DFT results

r2SCAN gives yttrium monosilicide(0 0 1) surface in Pnma, orthorhombic (outermost layer YSi, subsurface YSi) an outer atoms move out from slab middle (Si) of -0.15 Å and an outer atoms move out from slab middle (Y) of -0.09 Å.